Within r2SCAN+rVV10, AgCsO (I4/mmm, no. 139) is found to have a me* of 0.42 m_e.

Within r2SCAN+rVV10, LiNa2Sb (P6_3/mmc, no. 194) is found to have an average volume per atom of 25.4 Å³/atom.

AlLiGeS4 (I-4, no. 82) was studied in r2SCAN + spin-orbit coupling, where its spin splitting ΔEVB equals 9 meV and its magnitude of the conduction-band spin splitting equals 0.00 meV.

Zr5Sn3C (P63/mcm) was studied in r2SCAN, where its imaginary part of the interband dielectric function at 0.5 eV equals 36, its imaginary part of the interband dielectric function at 0.75 eV equals 27, its imaginary part of the interband dielectric function at 1 eV equals 21, its imaginary part of the interband dielectric function at 1.25 eV equals 19, its imaginary part of the interband dielectric function at 1.5 eV equals 20 and its imaginary part of the interband dielectric function at 2 eV equals 18.